Simulation summary

Sr2CsCl5 (Immm) by r²SCAN+rVV10 → m_e* 0.78 mₑ
BiAc3Cs4S8 (R-3m) by r²SCAN+rVV10 → electron DOS mass m_de 0.99 mₑ, conduction-band effective DOS at room temperature 2.5e+19 cm⁻³, energy of the next conduction band above the lowest one 0.00 eV, hole eff. mass 1.6 mₑ, hole DOS mass m_dh 4.9 mₑ, effective density of states in the valence band at room temperature 2.7e+20 cm⁻³
RhMgY4 (F-43m) by DFT-r2SCAN → average partial charge on yttrium by Bader partitioning 0.99 e, average partial charge on rhodium by Bader partitioning -2.79 e
C9H16N3O5P (P-1) by r²SCAN+rVV10 → closest P–O contact distance 1.50 Å
Na4SbO5 (I4) by r²SCAN shifted to the HSE06 gap → calculated onset energy in excess of the band gap E_g 0.00 eV, photon energy at which the direct absorption coefficient reaches 10 μm⁻¹ 1.01 eV, ideal PCE at 0.5 μm absorber thickness (direct transitions only) 24.0 %
Mg3Tl2Cl8 (C2/m) by r²SCAN+rVV10 → average Bader volume of Tl 32.8 Å3, average Bader volume of Mg 5.5 Å3, average Bader volume of Cl 31.5 Å3
AlRu2YC (Cmcm) by DFT-r2SCAN → unscreened free-electron (Drude) plasma energy 3.56 eV, smallest eigenvalue of the unscreened plasma frequency tensor 2.34 eV, lowest plasmon energy ħω_pl 16.69 eV, plasmonic quality factor −ε_1/ε_2 at 633 nm 0.01, opaque-surface solar absorptance α_sol 44 %, daylight transmittance of a 10 nm film 27 %
PdRhNiTa (Pmmm) by DFT-r2SCAN → Ta-5d N(E_F) per eV per Ta atom 0.25, Ni-3d N(E_F) per eV per Ni atom 0.090, Rh-4d N(E_F) per eV per Rh atom 0.060, Pd-4d N(E_F) per eV per Pd atom 0.045